First-principles data

With DFT-PBEsol, we obtain for CuLuSe2 [Pnma, #62] (remark: without LO-TO splitting) a highest zone-center phonon of 236 cm-1.
Calculations on AgCuLa2Zn2P4 [Cm, #8] with DFT-PBEsol (remark: without LO-TO splitting) yield a highest zone-center phonon of 326 cm-1.